Simulation summary

| Formula | Symmetry | Case | measured | Method | Remark | Ionisation energy [eV] |
|---|---|---|---|---|---|---|
| aluminium chloride | - | neutral Al vacancy defect in a sheet, supercell size: 32 atoms | - | r2SCAN | - | 7.7 |
| SnS | Pnma | (010) surface, 6.0 Å film | SnS (Pnma): ionisation energy 4.71 eV (single crystal, 300 K, XPS) | PBE0@PBE | - | 5.5 |
| InGaAlP3 | Cm | (010) face, t_film = 4.0 Å | - | PBE | - | 5.7 |
| alpha-quartz GeO2 | P3221 | (0001) surface, 7.6 Å film | - | PBEsol | - | 8.2 |
| stishovite (SiO2) | P42/mnm | (001) surface, 5.4 Å film | SiO2 (amorphous): ionisation energy 9.4 eV | PBE | - | 7.9 |
| θ-Al2O3 | C2/m | (100) surface, 17.2 Å film | - | HSE06@PBE | - | 8.2 |
| Ga4AlSb5 | R3m | (11-20) face, t_film = 4.4 Å | - | PBE | - | 4.9 |
| YScN2 | P4/mmm | (110) face, t_film = 11.8 Å | - | PBE | - | 3.2 |
| Sc2InN3 | C2/m | (100) face, t_film = 20.4 Å | - | PBEsol | - | 4.1 |
| rutile tin dioxide | P42/mnm | (100) face, t_film = 9.7 Å | SnO2 (P42/mnm): ionisation energy 8.6 eV | PBE+D3(BJ) | - | 7.8 |
| Sb2STe2 | C2/m | (010) surface, 6.2 Å film | - | revPBE+D3(BJ) | - | 4.7 |
| MgHf2O5 | Cmcm | (010) face, t_film = 10.3 Å | - | PW91 | - | 7.1 |
| wurtzite indium antimonide | - | (10-10) face, t_film = 12.1 Å | InSb (F-43m): ionisation energy 4.8 eV (sum of gap and electron affinity) | PBE | - | 4.6 |
| 6R-lead(II) iodide | - | 2D slab, 4L | - | rev-vdW-DF2 | - | 6.3 |
| HfSnS3Se | Cm | 2D slab, 1L | - | PBE | doubtful | 6.5 |
| wurtzite indium arsenide | P63mc | (10-10) face, t_film = 11.2 Å | InAs (F-43m): ionisation energy 5.3 eV (photoemission threshold) | r2SCAN | - | 5.1 |